gaseous MnO(OH)2, name: dihydroxooxomanganese by binary-encounter-Bethe (BEB) theory on Hartree-Fock orbitals with an ωB97M-V threshold (remark: not checked against measurements; its ionization threshold is unsure) → Maxwellian electron-impact ionization rate coefficient at Te = 2 eV 7.3e-17 m³/s, Maxwellian electron-impact ionization rate coefficient at Te = 3 eV 7.7e-16 m³/s, Maxwellian electron-impact ionization rate coefficient at Te = 5 eV 6.3e-15 m³/s
gaseous Mn(SiH3)(CO)5, name: pentacarbonyl(silyl)manganese by binary-encounter-Bethe (BEB) theory on G0W0 levels//ωB97X-D3(BJ) (remark: not checked against measurements) → Maxwellian electron-impact ionization rate coefficient at Te = 2 eV 4.9e-16 m³/s, Maxwellian electron-impact ionization rate coefficient at Te = 3 eV 3.7e-15 m³/s, Maxwellian electron-impact ionization rate coefficient at Te = 5 eV 2.5e-14 m³/s, Maxwellian electron-impact ionization rate coefficient at Te = 10 eV 1.4e-13 m³/s